Computed values

baddeleyite-type hafnia, Rh substitutional on Hf (RhHf), μ_tot(q = -2) = 1 μB, μ_tot(q = -3) = 0 μB, q = -3 in a metastable atomic configuration / DD-r2SCAN (remark: a lower electronic state was found; one vibration describes it poorly; the host also self-traps holes; such values missed their lab check) / emission width at 0 K (hole capture at charge -3) 0.49 eV